Computed values

Compound; Space group; System; Method; Remark; Energy relative to the ferromagnetic start [meV per Co atom]
GaCo6MgC2; Fm-3m, No. 225; antiferromagnetic order between adjacent (111) planes; WC; doubtful: it includes the strain energy of another functional's geometry; 1.06
Co8Ta; I4/mmm, No. 139; spin-unpolarized; HSE06; doubtful: it includes the strain energy of another functional's geometry; 907.4
CoPd2; C2/m; spins alternating (010) planes; HSE06; doubtful: it includes the strain energy of another functional's geometry; -103.6
Pd2Co5; Immm, No. 71; spin-unpolarized; r2SCAN; doubtful: it includes the strain energy of another functional's geometry; 602.9
CsCl-type CoSi; Pm-3m; no spin; r2SCAN; doubtful: it includes the strain energy of another functional's geometry; 139.9
ordered Ta0.75Nb0.25Co2Ga; Pm-3m, No. 221; antiferromagnetic order between adjacent (110) planes; r2SCAN; doubtful: it includes the strain energy of another functional's geometry; 169.2
PbCoS2; P4/nmm; spins alternating (110) planes; r2SCAN; doubtful: it includes the strain energy of another functional's geometry; -55.30
CoB4O7; Cmcm; no spin; r2SCAN; doubtful; 1435
CoAu5; Cmmm, No. 65; spin-unpolarized; N12; doubtful: it includes the strain energy of another functional's geometry; 237.0
InCo8Zr3; P3m1, No. 156; spin-unpolarized; HSE06; doubtful: it includes the strain energy of another functional's geometry; 773.3
GaCo4; I4/m, No. 87; spin-unpolarized; HSE06; doubtful: it includes the strain energy of another functional's geometry; 980.4
Pt2CoW; I4/mmm, No. 139; antiferromagnetic order between adjacent (110) planes; SOGGA11; doubtful: it includes the strain energy of another functional's geometry; -0.88
AuCo4; I4/m, No. 87; spin-unpolarized; RPA@PBEsol; doubtful: it includes the strain energy of another functional's geometry; 381.5
Co6BSiGe; P-6, No. 174; spin-unpolarized; WC; doubtful: it includes the strain energy of another functional's geometry; 32.64
Pt3CoLa2Ge4; P-4m2, No. 115; antiferromagnetic order between adjacent (001) planes; r2SCAN; doubtful: it includes the strain energy of another functional's geometry; 8.42
CoLiCl3; Cmc2_1, No. 36; spin-unpolarized; r²SCAN+D3(BJ); -; 2124
Co6Ta2B; Fm-3m, No. 225; spin-unpolarized; LDA; doubtful: differences from other cells or methods may come from unequal k-meshes, smearings or other settings; 0.00
Co5Nb; Cmmm, No. 65; spin-unpolarized; AM05; doubtful: it includes the strain energy of another functional's geometry; 31.48
Co5Ta; Cmmm, No. 65; antiferromagnetic order between adjacent (100) planes; r2SCAN; doubtful: it includes the strain energy of another functional's geometry; 194.1
La3CoAlS7; P63; no spin; r2SCAN; -; 633.4
ZnPdCo2Sc4; R-3m, No. 166; antiferromagnetic order between adjacent (0001) planes; r2SCAN; doubtful: it includes the strain energy of another functional's geometry; 90.24
ScCoC; P42/mmc; no spin; r²SCAN-L; doubtful: it includes the strain energy of another functional's geometry; 105.9
CoLaGe; P4/nmm, No. 129; spin-unpolarized; HSE06; doubtful: it includes the strain energy of another functional's geometry; 505.1
Co4Si; I4/m, No. 87; antiferromagnetic order between adjacent (001) planes; HSE06; doubtful: it includes the strain energy of another functional's geometry; 381.8